Calculations on a neutral C self-interstitial (C_i) in SnGe2C (space group P-6m2) (32-atom cell, chemical potentials of the pure elements) with DFT-LDA (remark: doubtful: it includes the strain energy of another functional's geometry) yield a defect formation energy of 3.21 eV. Calculations on a Be-for-Si substitution (BeSi) (next to 4 Hf and 4 Si) in HfSi2 (space group C2/c) (1 out of 20) with LAK (remark: doubtful: it includes the strain energy of another functional's geometry) yield a substitution energy E_sub of 0.32 eV. Calculations on NaLi2BiBr6 (space group R3) with DD-RSH-CAM yield a calculated largest gap near EF of 5.288 eV and a calculated E_gap (HOMO-LUMO) of 5.288 eV. Calculations on a Pd-for-Ir substitution (PdIr) in MgMoIr2 (space group P4/mmm) (1 out of 16) with DFT (PBEsol) yield a substitution energy E_sub of -0.09 eV. With r2SCAN meta-GGA, we obtain for a neutral Al-site vacancy (VAl) (4-fold site) in La2Pd4GaAl3 (space group C222) (30-atom simulation cell) a density of states within about 0.4 eV of the Fermi energy of 0.641 states/eV per atom. With r2SCAN meta-GGA, we obtain for a (110) film of Sr2PdAg (about 13 Å thick, with Li for the outermost Ag) a work function φ of 2.57 eV. With rMS-RPBEl, we obtain for the (010) surface of Ni8ZnSi2 (space group Immm) (9.3 Å film) (remark: doubtful: it includes the strain energy of another functional's geometry) a surface energy σ of 2.28 J/m2. Calculations on a slab cut parallel to the (001) plane of BaCuSe2 (around 9 Å in thickness, indices relative to the ordered structure's axes, outermost Se exchanged for Te) with r2SCAN meta-GGA yield a calculated band-gap energy of 0.00 eV. Calculations on a Li-for-Ti substitution (LiTi) in ramsdellite-type TiO2 (1 out of 8) with DFT (PBEsol) yield a net spin magnetisation per cell of 3 μB and a largest on-site spin moment of 0.897 μB. With MACE-MPA-0 (machine-learned potential), we obtain for half-Heusler NbCoGe a volume of 15.8 Å³ per atom. Calculations on the (001) surface of NbRuP (space group Pnma) (3.6 Å slab) with DFT (PBEsol) yield a work function φ of 4.14 eV. With r²SCAN+D4+SOC, we obtain for a neutral Ga vacancy in Ba5Au2Ga (space group I4/mcm) (32-atom cell, from the pure elements) (remark: doubtful: it includes the strain energy of another functional's geometry) a defect formation energy of 1.14 eV. Calculations on a C-for-N substitution (CN) (site 1 of 2) in CoN2O2I (space group Pnma) (1 out of 16) with DD-RSH-CAM yield a net spin magnetisation per cell of 1 μB. With DFT-LDA, we obtain for HfZrTiSnS8 (space group P2/m) (remark: doubtful: it includes the strain energy of another functional's geometry) a formation energy from the elements of -1.29 eV atom⁻¹. Calculations on the (100) surface of MgCo2B2 (space group I4/mmm) (3.4 Å slab) with r2SCAN meta-GGA yield a surface energy σ of 2.55 J/m2. Calculations on a neutral Al-site vacancy (VAl) (site 3 of 3) in Y2TiPt3Al4 (space group P-4m2) (30-atom cell, chemical potentials of the pure elements) with DFT (PBEsol) yield a defect formation energy of 0.97 eV. With PET-OMat-S (machine-learned potential), we obtain for SnGe6SeS4Te2 (space group Imm2) a formation energy from the elements of -0.17 eV atom⁻¹. With DFT (PBEsol), we obtain for the (111) surface of AuAg3In8 (space group Pm-3m) (7.6 Å slab) a surface energy σ of 0.62 J/m2. Calculations on Cr2Ni5Rh (space group I4/mmm) with OFR2 yield a volume of 11.2 Å³ per atom. With MGGAC, we obtain for a Cr-for-Zr substitution (CrZr) in BaZrO3 (space group I4/mcm) (1 out of 8) a calculated largest gap near EF of 2.508 eV and a calculated E_gap (HOMO-LUMO) of 0.000 eV. In the lab, undoped BaZrO3 (cubic perovskite, Pm-3m) shows a band gap of 5.33 eV. Calculations on the (001) surface of TaRh (space group Pmma) (14.3 Å slab) with MACE-MPA-0 (machine-learned potential) yield a surface energy σ of 2.18 J/m2. With DFT-LDA, we obtain for an ultrathin sheet of MnAsSe4 (space group C2/m) (1L nanosheet) a density of states within about 0.2 eV of the Fermi energy of 0.385 states/eV per atom, an electron spin polarization in an energy window around EF of 15.26 % and a largest on-site spin moment of 2.626 μB. Calculations on the (10-11) surface of Ta2Mo5 (space group R-3m) (11.4 Å slab) with MGGAC yield a calculated band-gap energy of 0.00 eV. With HSE06 hybrid DFT, we obtain for a Fe-for-Ru substitution (FeRu) (site 1 of 2) in TiTaRu2 (space group Cmmm) (1 out of 12) (remark: doubtful: it includes the strain energy of another functional's geometry) a substitution energy E_sub of 0.63 eV.